Computed values

formula  functional  grafting energy [eV per site]
(2/3 ML Sb + 1/3 ML H)/Si(111) under an applied strain of +1.4%  PBEsol  -0.530